Simulation summary

With HSE06, we obtain for the Hf-F pair (Hf$_{\mathrm{La}}$–F$_{\mathrm{O}}$) in A-type lanthanum sesquioxide (charge -1, spin 1/2, on the O site with 6 La at a mean 2.73 Å, about C1 symmetry, nucleus: O with 4 La at 2.32 to 2.39 Å, 2.37 Å from the atom with the most spin) (remark: the cell is far too small for this state) an a$_{iso}$(¹⁷O) of -2.48 MHz, an axial component of the ¹⁷O hyperfine tensor, (A∥ − A$_{iso}$)/2 of -3.93 MHz, a ¹⁷O nuclear quadrupole coupling e²Qq/h of 0.92 MHz, an EFG asymmetry parameter η of 0.68, a site spin magnetisation (Voronoi-cell integration) of 0.075 electrons and a p-projected spin magnetization within the atom's PAW sphere of 0.015 electrons.

Calculations on N at an interstitial site in molybdenum monophosphide in P$\bar{6}$m2 (under 1 bar each of NH3 and H2, if no compound forms) with r²SCAN (remark: not checked against measurements) yield a log10 of the equilibrium concentration of dissolved N in atoms per host atom at 100 °C of -41.9, a log10 of the equilibrium concentration of dissolved N in atoms per host atom at 400 °C of -22.8 and a log10 of the equilibrium concentration of dissolved N in atoms per host atom at 800 °C of -13.8.

Calculations on N at an interstitial site in hafnium diboride in P6/mmm (most stable site, N next to 2 B, N taken from N2 gas) with RPBE on rescaled r2SCAN geometries (remark: not checked against measurements) yield a solution energy E$_{sol}$ excluding zero-point energy of 3.97 eV and a ZPE-corrected solution energy (ZPE from r2SCAN) of 4.02 eV.

Calculations on the reaction W(CH3)6* → W(CH2)(CH3)5* + H* on W(110) with r2SCAN+rVV10//rev-vdW-DF2 (remark: this method puts whole depositions too far uphill) yield a reaction energy E$_{rxn}$, non-interacting separate adsorbates of -3.65 eV.

With r²SCAN, we obtain for an H on metal at an O vacancy holding one H (charge +1) in amorphous gallium-zinc oxide (2:1 Ga:Zn) (remark: such values missed their lab check, which had only other elements; a learned potential made the glass; some sites include a lasting rearrangement of the glass) a ²H NQCC magnitude abs(C_Q), averaged over the 11 sites where it is bonded to 1 Ga and 1 Zn of 0.074 MHz.

Calculations on the reaction CHCCHCHCCH2C* → CCH2CCHCHCC* + H* on Ir(100) with rev-vdW-DF2 (remark: this method missed its lab check) yield an E$_{TS}$ − E$_{IS}$, with the adsorbed reactant as initial state of 0.98 eV.

Calculations on BAs (F-43m) with 6.25% of the As atoms replaced by S (2.3×10²¹ cm⁻³) (periodic array of neutral dopants, at the undoped r2SCAN lattice, no spin-orbit coupling) with r²SCAN (remark: not checked against measurements) yield a root-mean-square matrix element for electron scattering by dopants, multiplied by the cell volume, at wavevector transfer 1.31 Å⁻¹ and 0.22 eV from the band edge of 18 eV Å³.

Calculations on an In atom (bonded to 6 O; 3.16 Å from the defect) at an O vacancy (charge +2; the missing O was bonded to 2 In and 1 Ga; nearest metals Ga at 2.1 Å, In at 2.3 Å, In at 3.2 Å, In at 3.2 Å and Zn at 4.0 Å) in amorphous InGaZnO4 of low density (4.75 g/cm³) with HSE06 on r2SCAN geometries (remark: such values missed their lab check, which had only other elements; a learned potential made the glass; includes a lasting rearrangement of the glass) yield a ¹¹⁵In quadrupolar coupling constant C_Q of -298 MHz.